Calculated properties

r2SCAN ΔSCF on r2SCAN+rVV10 geometries predicts that a surface Hf atom (bonded to 6 O, and to N of the adsorbate; 1.7 Å below the adsorbate-free surface's top heavy atom; one of 2 alike) beside intact adsorbed Hf(NEtMe)4 on hydroxyl-covered monoclinic HfO2(-111) with OH densities of 2.3 nm⁻² (terminal) and 2.3 nm⁻² (bridging) (adsorbed at an areal density of 0.76/nm²) (remark: its lab check passed, but had no case like this; its calibration, in a metal, may not carry over; less sure for a transition metal in a compound) has an EB(Hf 4f7/2) (adsorbate-free surface E_vac = 0, calibrated to one experimental line) of 21.27 eV.